Computed values

crystal; case; method; distance from P to N (the 3rd nearest N among the neighbors of P and of its starting site) [Å]; stretching force constant between P and N (the 3rd nearest N among the neighbors of P and of its starting site) [eV/Å²]; distance from P to N (the 4th nearest N among the neighbors of P and of its starting site) [Å]; stretching force constant between P and N (the 4th nearest N among the neighbors of P and of its starting site) [eV/Å²]
β-trisilicon tetranitride; Si-site P, charge state -3, P relaxed off-center, resembling an interstitial–vacancy pair; r2SCAN; 2.83; 1.0; 3.56; -0.4